As4 Hg1 Mg1 Si2 (space group Ama2, no. 40)
functional: HSE06
remark: doubtful: it includes the strain energy of another functional's geometry
energy relative to the I-4 ordering: 96.78 meV per atom

Ag1 In2 Na1 Se4 (space group Fmm2, no. 42)
functional: r2SCAN
remark: doubtful: it includes the strain energy of another functional's geometry
energy relative to the I-4 ordering: 13.91 meV per atom

Ag2MnGaSe4 (space group Aem2)
functional: r2SCAN
remark: doubtful: it includes the strain energy of another functional's geometry
energy relative to the I-4 ordering: 10.61 meV per atom

C4 Ge2 Si1 Sn1 (space group Ama2, no. 40)
functional: GFN1-xTB (tight binding)
energy relative to the I-4 ordering: 6.368 meV per atom

Ga1 Li2 Se4 Tl1 (space group Aem2, no. 39)
functional: PBEsol
energy relative to the I-4 ordering: 27.71 meV per atom

Cd4 Po2 S1 Se1 (space group Aem2, no. 39)
functional: r2SCAN
energy relative to the I-4 ordering: 1.356 meV per atom

Ag2 Cu1 P1 S4 (space group Ama2, no. 40)
functional: LDA
remark: doubtful: it includes the strain energy of another functional's geometry
energy relative to the I-4 ordering: 11.98 meV per atom

Ca1 Mg1 P4 Pb2 (space group I-42m, no. 121)
functional: CAM-B3LYP
remark: doubtful: it includes the strain energy of another functional's geometry
energy relative to the I-4 ordering: 25.98 meV per atom

Cs1 O4 Rb2 Re1 (space group I-42m, no. 121)
functional: PBEsol
energy relative to the I-4 ordering: -5.394 meV per atom

Cd1 Sn1 Te4 Zn2 (space group Aem2, no. 39)
functional: HSE06
remark: doubtful: it includes the strain energy of another functional's geometry
energy relative to the I-4 ordering: 3.193 meV per atom

As4 Be1 Si2 Zn1 (space group C2, no. 5)
functional: mBEEF
remark: doubtful: it includes the strain energy of another functional's geometry
energy relative to the I-4 ordering: 0.425 meV per atom

KLaZrSnO6 (space group P-42c)
functional: r2SCAN
energy relative to the I-4 ordering: 8.274 meV per atom

MgAg2GeSe4 (space group Fmm2)
functional: sX-LDA
remark: doubtful: it includes the strain energy of another functional's geometry
energy relative to the I-4 ordering: 22.67 meV per atom

Ag1 Bi1 Na2 S4 (space group P-42c, no. 112), P-4-ordered, unlike-pair fraction 67%
functional: PBEsol
energy relative to the I-4 ordering: 33.47 meV per atom

Be1 Ge1 P4 Sn1 Zn1 (space group Aem2, no. 39)
functional: PBEsol+D3
remark: doubtful: it includes the strain energy of another functional's geometry
energy relative to the I-4 ordering: 31.09 meV per atom

Ag1 Cu1 I4 Mg1 (space group Ama2, no. 40)
functional: HSE06
energy relative to the I-4 ordering: 6.088 meV per atom

Hg2 Mg1 Se4 Zn1 (space group Fmm2, no. 42)
functional: HSE06
energy relative to the I-4 ordering: 2.782 meV per atom

Hg2 P4 Si1 Sn1 (space group Fmm2, no. 42)
functional: PBEsol
energy relative to the I-4 ordering: 39.16 meV per atom

Ag1 Nb1 O4 Zn1 (space group C2, no. 5), C2 ordered phase
functional: AM05
remark: doubtful: it includes the strain energy of another functional's geometry
energy relative to the I-4 ordering: -28.14 meV per atom

As4 Cd2 Si1 Sn1 (space group Fmm2, no. 42)
functional: HSE06
remark: doubtful: it includes the strain energy of another functional's geometry
energy relative to the I-4 ordering: 54.60 meV per atom

AuAlSnSe4 (space group P1)
functional: B1WC
remark: doubtful: it includes the strain energy of another functional's geometry
energy relative to the I-4 ordering: 43.61 meV per atom

Cd1 Hg1 S4 Zn2 (space group Ama2, no. 40)
functional: HSE06
energy relative to the I-4 ordering: 12.74 meV per atom

Ga1 Li1 Se4 Sn1 (space group Aem2, no. 39)
functional: LDA
remark: doubtful: it includes the strain energy of another functional's geometry
energy relative to the I-4 ordering: 43.01 meV per atom

Ag1 Cu1 Ga2 Se4 (space group Fmm2, no. 42)
functional: r2SCAN
energy relative to the I-4 ordering: 21.26 meV per atom